Simulation summary

- tetragonal AlAuPd (space group P4/mmm), element: Pd: r²SCAN, initial state alone mean initial-state estimate of the Pd 3d5/2 binding energy 336.05 eV, range of the initial-state estimates of Pd 3d5/2 over the sites 1.63 eV